First-principles data

## tetragonal GaCaKNF in P4/nmm
DFT-r2SCAN results
calculated VBM–CBM gap: 0.00 eV